PET-OMat-S (machine-learned potential) run on CrTaNbN3 (P3m1) finished: average volume per atom = 10.1 Å^3/atom
MGGAC run on hexagonal TaW4ZrN6 (P-6m2) finished: average DOS within approximately ±0.4 eV of the Fermi level = 0.399 states/eV per atom
r2SCAN+D4 run on monoclinic C2H6Hg2O6S2 (C2/c), pressurized to 3 GPa finished: conduction-band effective mass = 0.66 m₀
SevenNet-l3i5 (machine-learned potential) run on trigonal Cu2C2N2TeSe (P3m1) finished: elastic constant C44 = 6.18 GPa, VRH Poisson's ratio = 0.385, aggregate compressional wave velocity VP = 3.650 km/s, transverse wave speed cT in a polycrystalline solid = 1.578 km/s, Debye temperature ΘD from the average sound velocity = 191.1 K